DFT results

| Formula | Space group | System | Theory | Bulk modulus [GPa] |
|---|---|---|---|---|
| orthorhombic Ti2Fe3Pt3 | Pmmm | - | r2SCAN meta-GGA | 195 |
| orthorhombic YNiSi | Pnma | - | r2SCAN meta-GGA | 116 |
| hexagonal Ca2Co2Cl | P63/mmc | - | r2SCAN meta-GGA | 54 |
| tetragonal Be2TeSe | I-42d | - | r2SCAN meta-GGA | 68 |
| monoclinic Gd2SCl4 | C2/c | - | r2SCAN+rVV10 | 57 |
| tetragonal Th3Ni2B2C3 | I4/mmm | - | r2SCAN meta-GGA | 175 |
| tetragonal Li2Pd6B | P4/mmm | - | r2SCAN meta-GGA | 131 |
| SrPtGa | Pnma | no spin | r2SCAN meta-GGA | 77 |
| CaLaPt8B2 | P6/mmm | - | r2SCAN meta-GGA | 190 |
| tetragonal Mg2SnGeP4 | I-4 | - | r2SCAN meta-GGA | 67 |
| WPt2 | Immm | - | r2SCAN meta-GGA | 316 |
| cubic V6GeP | Pm-3 | - | r2SCAN meta-GGA | 210 |
| monoclinic Y2ScFeGe3 | C2/m | - | r2SCAN meta-GGA | 89 |
| monoclinic LaTi2Pd2 | C2/m | - | r2SCAN meta-GGA | 96 |
| orthorhombic PbZrO4 | Cmmm | - | r2SCAN meta-GGA | 176 |
| Ti2CrRh | Fm-3m | - | r2SCAN meta-GGA | 158 |